Simulation summary

rVV10 run on lithium zinc chloride (LiZnCl3) in Cmc21, 2D slab, number of layers: 1 finished: CBM depth below vacuum = 3.55 eV
DFT (PBEsol) run on antifluorite dimagnesium germanide in Fm-3m, titanium on the magnesium site (Ti_{Mg}), 1 out of 32 (remark: doubtful: the moment doesn't fit the electron count, so bands are partly filled on this k-mesh) finished: total spin moment per cell = 1.25 Bohr magnetons, max. atomic spin moment ms = 0.703 Bohr magnetons
HISS run on lead cadmium tin telluride (Pb2CdSnTe4) in R3m, (11-20)-oriented surface, 11.2 Å thin film finished: CBM depth below vacuum = 4.01 eV
PBEsol+DMFT run on α-copper(I) gallium oxide, manganese on the copper site (Mn_{Cu}), 7.69% Mn-doped finished: maximum PM-phase persistent d-shell moment = 4.422 Bohr magnetons, highest instantaneous on-site magnetic moment of the d electrons = 4.487 Bohr magnetons
DFT-LDA run on SnGe3S2Te2 in Pm, nitrogen on the sulfur site (N_{S}) (5-fold site), 1 out of 8 (remark: doubtful: it includes the strain energy of another functional's geometry) finished: ΔE_sub = 1.45 eV
SevenNet-l3i5 (machine-learned potential) run on ordered Ta0.25Nb0.75N in Amm2, neutral tantalum-on-niobium antisite defect (Ta_{Nb}) (site 2 of 3), 24-atom simulation cell, with respect to the elemental phases finished: defect formation energy = -0.20 eV
mBEEF run on ruthenium oxide (Ru2O5) in C2/c, nitrogen on the oxygen site (N_{O}) (site 3 of 3), 1 out of 20 finished: D(E) averaged from about 0.4 eV below to about 0.4 eV above EF = 0.597 states/eV per atom
DFT (PBEsol) run on Ru4Pt in P63/mmc, (10-10) surface, 9.4 Å film finished: surface energy = 3.03 J/m2
r2SCAN meta-GGA run on ordered CdS0.875Se0.125 in P3m1 finished: cell parameter a = 4.189 Å, unit-cell parameter c = 27.26 Å
LAK run on intermetallic Rh5PtAl6 in Cmmm, neutral rhodium vacancy (V_{Rh}) (site 3 of 3), calculated in a cell of 36 atoms finished: D(E) averaged from about 0.4 eV below to about 0.4 eV above EF = 0.293 states/eV per atom
HSE06 hybrid DFT run on TlFeSe2 in C2/m, (100) surface, 10.3 Å film (remark: not the ground state; doubtful) finished: work function φ = 4.06 eV
DFT (PBEsol) run on scandium tungsten carbide (Sc2W2C3) in C2/m, (001)-oriented surface, 15.5 Å thin film finished: surface energy = 2.43 J/m2
HSE06 hybrid DFT run on Cu6YO8Cl in Fm-3m, neutral copper vacancy (V_{Cu}), 32-atom simulation cell, with respect to the elemental phases (remark: doubtful: it includes the strain energy of another functional's geometry) finished: defect formation energy = 2.44 eV
PET-MAD-S 1.6 (machine-learned potential) run on ordered CdS0.8Se0.2 in I-4, (100)-oriented surface, 9.3 Å thin film finished: surface energy = 0.77 J/m2
rev-vdW-DF2 run on intermetallic Ti2NbRu6Al3 in P-3m1 (remark: doubtful: it includes the strain energy of another functional's geometry) finished: heat of formation = -0.70 eV per atom
r2SCAN+D3(BJ) run on intermetallic Y4Ag3Ga in R-3m, neutral yttrium vacancy (V_{Y}) (next to 7 Ag and 1 Ga), calculated in a cell of 32 atoms finished: D(E) averaged from about 0.4 eV below to about 0.4 eV above EF = 0.686 states/eV per atom